Computed values

At the r²SCAN+rVV10 level, free-standing rs-GaN(110) (bulk space group Fm-3m, thickness of 12 cation layers) (bare) (remark: not checked against measurements; the film's outer layers changed phase; it may have no barrier to the lower form; only metastable) shows an excess normal force per unit width per face along the 2.98 Å cell edge (positive in tension) of -14.85 N/m, a surface excess stress per side of the slab, at right angles to the 2.98 Å cell axis (negative if compressive) of -8.43 N/m and an excess shear stress abs(σ12) per slab surface (axis 1 along the 2.98 Å lattice vector) of 2.13 N/m.